Q: What does DFT-PBEsol give for the (010) surface of YSeO3F [P2_1/m] (14.0 Å slab)?
A: The calculated minimum direct energy gap is 3.852 eV.

Q: What does DFT (r2SCAN) give for arsenic incorporated on the tellurium sublattice (As_Te) in Ag2In2S3Te [C2] (12.5% As-doped)?
A: The total spin magnetic moment of the cell is 1 Bohr magnetons and the largest local magnetic moment (spin contribution) is 0.316 Bohr magnetons.

Task: estimate the MACE-MPA-0+D3(BJ) (machine-learned potential) result for a neutral vacant gallium site (Va_Ga) (next to 1 Ga, 2 S and 1 Te) in a sheet of Ga4TeSeS2 (32-atom supercell, elemental reference states).
Answer: formation energy 1.84 eV

Task: estimate the vdW-DF-C09 result for a neutral tin-on-gold antisite (Sn_Au) (next to 5 In and 3 Sb) in Au4In3Sn3Sb2 [Cm] (36-atom supercell, elemental reference states) (remark: doubtful: it includes the strain energy of another functional's geometry).
Answer: formation energy 1.05 eV